Simulation summary

formula	system	theory	remark	result
aqueous Sn-O scission with OH⁻ as the etching species (Sn(OH)₃-OSn(OH)₃ cluster for SnO₂)	1 M etchant, +2 explicit H2O, hydrolytic cleavage	ωB97M-V/C-PCM//B3LYP-D4	this method missed its lab check; includes the metal's uptake of water; the metal may hold too few waters; forms with a further bridge, which can be much lower, were left out	Gibbs energy of the reactant complex relative to the separated reactants (25 °C) -165.1 kJ/mol; Gibbs energy of the transition state relative to the separated reactants (Sn-O breaks, 25 °C) -115.4 kJ/mol; Gibbs energy of the product complex relative to the separated reactants (25 °C) -122.0 kJ/mol
the aqueous cleavage of the Si-O bond of Si(OH)F2-OSiH3 (a cluster model of SiO2) by F⁻	3 further explicit waters, etchant at 1 mol/L, associative path	PBE0-D3(BJ)/SMD//B3LYP-D4	this method missed its lab check	Gibbs energy of the reactant complex relative to the separated reactants (25 °C) 8.4 kJ/mol; Gibbs energy of the first intermediate relative to the separated reactants (adduct, 25 °C) -9.1 kJ/mol; Gibbs energy of the second transition state relative to the separated reactants (Si-O forms, 25 °C) 21.8 kJ/mol; Gibbs energy of the second intermediate relative to the separated reactants (adduct, 25 °C) 23.0 kJ/mol; Gibbs energy of the third transition state relative to the separated reactants (2 H transfers, 25 °C) 58.1 kJ/mol; Gibbs energy of the third intermediate relative to the separated reactants (adduct, 25 °C) 43.0 kJ/mol
oxidation of the Si–H bond in the silicon cluster model Si(SiH₃)₃–H by peracetic acid in water	oxidation by a one-step mechanism, 1 mol dm⁻³ etchant, 3 explicit water molecules added	ωB97M-V/SMD//B3LYP-D4	this method missed its lab check	Gibbs energy of the reactant complex relative to the separated reactants (25 °C) 22.9 kJ/mol; Gibbs energy of the product complex relative to the separated reactants (25 °C) -381.1 kJ/mol
aqueous cleavage of the B-N bond of B(OH)2-NHB(NH2)2 (a cluster model of boron nitride) by acid hydrolysis with H3O⁺	3 extra explicit H2O, [etchant] = 1 M, associative pathway	LC-ωPBE-D3(BJ)/SMD//B3LYP-D4	this method missed its lab check	Gibbs energy of the reactant complex relative to the separated reactants (25 °C) -6.7 kJ/mol; Gibbs energy of the first transition state relative to the separated reactants (B-O forms, 25 °C) 39.3 kJ/mol; Gibbs energy of the first intermediate relative to the separated reactants (adduct, 25 °C) 10.5 kJ/mol; Gibbs energy of the second transition state relative to the separated reactants (H transfer, 25 °C) 14.9 kJ/mol; Gibbs energy of the second intermediate relative to the separated reactants (adduct, 25 °C) 12.6 kJ/mol; Gibbs energy of the product complex relative to the separated reactants (25 °C) -29.7 kJ/mol
Si(OSiH₃)F₂–OSiH₃ + H2O (aqueous Si–O cleavage assisted by NH₃, SiO₂ cluster model)	3 extra explicit H2O, [etchant] = 1 M, associative pathway	r2SCAN-D4/SMD//B3LYP-D4	this method missed its lab check	Gibbs energy of the reactant complex relative to the separated reactants (25 °C) 26.8 kJ/mol; Gibbs energy of the first transition state relative to the separated reactants (Si-O forms and H transfer, 25 °C) 35.9 kJ/mol; Gibbs energy of the intermediate relative to the separated reactants (adduct, 25 °C) -19.9 kJ/mol; Gibbs energy of the second transition state relative to the separated reactants (Si-O breaks, 25 °C) 32.0 kJ/mol; Gibbs energy of the product complex relative to the separated reactants (25 °C) -14.1 kJ/mol
attack of HF₂⁻ on SiF₃-CH(SiH₃)₂ (a cluster representing SiC or SiCO) with Si–C cleavage in water	3 extra explicit H2O, [etchant] = 1 M, associative pathway	ωB97M-V/SMD//B3LYP-D4	this method missed its lab check	Gibbs energy of the reactant complex relative to the separated reactants (25 °C) 22.4 kJ/mol; Gibbs energy of the first transition state relative to the separated reactants (Si-F forms, 25 °C) 26.0 kJ/mol; Gibbs energy of the first intermediate relative to the separated reactants (adduct, 25 °C) -10.7 kJ/mol; Gibbs energy of the second transition state relative to the separated reactants (Si-F forms and H transfer, 25 °C) 13.4 kJ/mol; Gibbs energy of the second intermediate relative to the separated reactants (adduct, 25 °C) 6.0 kJ/mol; Gibbs energy of the third transition state relative to the separated reactants (Si-C breaks and 3 H transfers, 25 °C) 92.3 kJ/mol
aqueous cleavage of the Ge-N bond of Ge(OH)3-NHGeH3 (a cluster model of germanium oxynitride) by acid hydrolysis with H3O⁺	3 extra explicit H2O, [etchant] = 1 M, associative pathway	LC-ωPBE-D3(BJ)/SMD//B3LYP-D4	this method missed its lab check	Gibbs energy of the reactant complex relative to the separated reactants (25 °C) -5.8 kJ/mol; Gibbs energy of the first transition state relative to the separated reactants (Ge-O forms, 25 °C) 8.3 kJ/mol; Gibbs energy of the first intermediate relative to the separated reactants (adduct, 25 °C) -7.0 kJ/mol; Gibbs energy of the second intermediate relative to the separated reactants (adduct, 25 °C) 12.2 kJ/mol; Gibbs energy of the third transition state relative to the separated reactants (Ge-N breaks and 2 H transfers, 25 °C) 37.2 kJ/mol; Gibbs energy of the product complex relative to the separated reactants (25 °C) -39.2 kJ/mol
the aqueous cleavage of the B-O bond of B(OH)2-OSi(OH)3 (a cluster model of borosilicate glass) by water (helped by H2SO4)	3 further explicit waters, etchant at 1 mol/L, its parts already together, associative path	LC-ωPBE-D3(BJ)/SMD//B3LYP-D4	this method missed its lab check	Gibbs energy of the reactant complex relative to the separated reactants (25 °C) 23.0 kJ/mol; Gibbs energy of the first transition state relative to the separated reactants (B-O forms, 25 °C) 51.4 kJ/mol; Gibbs energy of the first intermediate relative to the separated reactants (adduct, 25 °C) 26.8 kJ/mol; Gibbs energy of the second intermediate relative to the separated reactants (adduct, 25 °C) 48.4 kJ/mol; Gibbs energy of the third transition state relative to the separated reactants (B-O breaks, 25 °C) 54.1 kJ/mol; Gibbs energy of the product complex relative to the separated reactants (25 °C) 17.5 kJ/mol
hydrolysis of the Ge–Si bond in the SiGe cluster model GeF₃-SiH₃ by H2O in aqueous solution	3 additional explicit water molecules, pure water, associative mechanism	ωB97M-V/C-PCM//B3LYP-D4	this method missed its lab check	Gibbs energy of the reactant complex relative to the separated reactants (25 °C) 5.8 kJ/mol; Gibbs energy of the intermediate relative to the separated reactants (adduct, 25 °C) 9.5 kJ/mol; Gibbs energy of the second transition state relative to the separated reactants (Ge-Si breaks and 2 H transfers, 25 °C) 193.1 kJ/mol; Gibbs energy of the product complex relative to the separated reactants (25 °C) 8.7 kJ/mol
Si–O bond cleavage in Si(OSiH₃)F₂-OSiH₃ (a cluster model of SiO₂) by HF in aqueous solution	no further explicit waters, etchant at 1 mol/L, associative path	r2SCAN-D4/SMD//B3LYP-D4	this method missed its lab check	Gibbs energy of the reactant complex relative to the separated reactants (25 °C) 25.4 kJ/mol; Gibbs energy of the first transition state relative to the separated reactants (Si-F forms and H transfer, 25 °C) 99.4 kJ/mol; Gibbs energy of the intermediate relative to the separated reactants (adduct, 25 °C) 22.3 kJ/mol; Gibbs energy of the second transition state relative to the separated reactants (Si-O breaks, 25 °C) 22.3 kJ/mol; Gibbs energy of the product complex relative to the separated reactants (25 °C) 5.7 kJ/mol
Ge–Si bond oxidation in Ge(SiH₃)₂(OH)-SiH₃ (SiGe model cluster) by aqueous HO₂⁻	3 additional explicit water molecules, 1 M etchant, stepwise oxidation	ωB97M-V/C-PCM//B3LYP-D4	this method missed its lab check	Gibbs energy of the reactant complex relative to the separated reactants (25 °C) 5.4 kJ/mol; Gibbs energy of the first transition state relative to the separated reactants (Si-O forms, 25 °C) 25.8 kJ/mol; Gibbs energy of the first intermediate relative to the separated reactants (with the bond whole, 25 °C) -6.2 kJ/mol; Gibbs energy of the second transition state relative to the separated reactants (Ge-Si breaks, 25 °C) 5.9 kJ/mol; Gibbs energy of the second intermediate relative to the separated reactants (with the bond broken and nothing in its place, 25 °C) -22.8 kJ/mol; Gibbs energy of the third transition state relative to the separated reactants (Ge-O forms and O-O breaks, 25 °C) 18.0 kJ/mol
the aqueous cleavage of the B-O bond of B(OH)2-OPO(OH)2 (a cluster model of borophosphosilicate glass) by HF	3 further explicit waters, etchant at 1 mol/L, associative path	DLPNO-CCSD(T)/CBS//B3LYP-D4 plus ωB97M-V/SMD solvation	this method missed its lab check	Gibbs energy of the reactant complex relative to the separated reactants (25 °C) 0.2 kJ/mol; Gibbs energy of the first transition state relative to the separated reactants (B-F forms and H transfer, 25 °C) 40.1 kJ/mol; Gibbs energy of the intermediate relative to the separated reactants (adduct, 25 °C) -9.2 kJ/mol; Gibbs energy of the second transition state relative to the separated reactants (B-O breaks, 25 °C) 3.5 kJ/mol; Gibbs energy of the product complex relative to the separated reactants (25 °C) -13.5 kJ/mol
aqueous Si-O scission with HF₂⁻ as the etching species (Si(OH)₃-OSiF₃ cluster for SiO₂)	3 extra explicit H2O, [etchant] = 1 M, associative pathway	PBE0-D3(BJ)/SMD//B3LYP-D4	this method missed its lab check	Gibbs energy of the reactant complex relative to the separated reactants (25 °C) -2.1 kJ/mol; Gibbs energy of the first transition state relative to the separated reactants (Si-F forms, 25 °C) 31.3 kJ/mol; Gibbs energy of the intermediate relative to the separated reactants (adduct, 25 °C) 8.3 kJ/mol; Gibbs energy of the second transition state relative to the separated reactants (Si-O breaks and H transfer, 25 °C) 31.3 kJ/mol; Gibbs energy of the product complex relative to the separated reactants (25 °C) -1.8 kJ/mol
cleavage of the Zn–O bond in the Zn(OH)(H₂O)₂–OIn(OH)₂(H₂O) cluster (a model of In, Ga, Zn or Sn oxide, e.g. IGZO or ITO) by aqueous HF₂⁻	3 additional explicit waters, etchant concentration 1 mol/L, via initial coordination of the entering group to the metal	ωB97M-V/SMD//B3LYP-D4	this method missed its lab check; includes the metal's uptake of water; the metal may hold too few waters; forms with a further bridge, which can be much lower, were left out	Gibbs energy of the reactant complex relative to the separated reactants (25 °C) -25.5 kJ/mol; Gibbs energy of the first transition state relative to the separated reactants (Zn-F forms, 25 °C) 1.4 kJ/mol; Gibbs energy of the first intermediate relative to the separated reactants (with the bond whole and a new group other than water on the metal, 25 °C) -38.9 kJ/mol; Gibbs energy of the second transition state relative to the separated reactants (Zn-F forms, 25 °C) -23.9 kJ/mol; Gibbs energy of the second intermediate relative to the separated reactants (with the bond whole and a new group other than water on the metal, 25 °C) -32.3 kJ/mol; Gibbs energy of the third transition state relative to the separated reactants (Zn-O breaks, 25 °C) -2.5 kJ/mol
Si(OSiH₃)₂(NH₂)-OSiH₃ + F⁻ reaction in water (Si–O cleavage, silicon oxynitride cluster model)	3 extra explicit H2O, [etchant] = 1 M, associative pathway	ωB97M-V/SMD//B3LYP-D4	this method missed its lab check	Gibbs energy of the reactant complex relative to the separated reactants (25 °C) 41.4 kJ/mol; Gibbs energy of the intermediate relative to the separated reactants (adduct, 25 °C) 25.3 kJ/mol; Gibbs energy of the second transition state relative to the separated reactants (Si-O breaks, 25 °C) 71.8 kJ/mol; Gibbs energy of the product complex relative to the separated reactants (25 °C) 7.6 kJ/mol
reaction of the F⁻ anion with GeF₃–SiH₃ (model compound for SiGe) that cleaves the Ge–Si linkage in water	3 extra explicit H2O, [etchant] = 1 M, associative pathway	PBE0-D3(BJ)/SMD//B3LYP-D4	this method missed its lab check	Gibbs energy of the reactant complex relative to the separated reactants (25 °C) 42.3 kJ/mol; Gibbs energy of the first intermediate relative to the separated reactants (adduct, 25 °C) -10.5 kJ/mol; Gibbs energy of the second transition state relative to the separated reactants (Ge-O forms, 25 °C) 2.9 kJ/mol; Gibbs energy of the second intermediate relative to the separated reactants (adduct, 25 °C) 1.9 kJ/mol; Gibbs energy of the third transition state relative to the separated reactants (Ge-Si breaks and 2 H transfers, 25 °C) 139.5 kJ/mol; Gibbs energy of the product complex relative to the separated reactants (25 °C) -22.2 kJ/mol